First-principles data

RhNi2Zn3 (P4/mmm, tetragonal), Pt-on-Ni substitution (Pt(Ni)), 1 in 8 | HSE | substitution energy -0.9 eV
YFeIrSi2 (I-4m2), Al substituting for Fe, 1 in 5 | LDA (remark: doubtful: it includes the strain energy of another functional's geometry) | substitution energy 0.6 eV
Nb3S4 (P6_3/m, hexagonal), Ru-on-Nb substitution (Ru(Nb)), 1 in 12 | GGA-PBEsol | substitution energy 2.3 eV
Ca2Rh3Ni (R-3m, rhombohedral), Pt-on-Ni substitution (Pt(Ni)), 1 in 4 | GGA-PBEsol | substitution energy -1.1 eV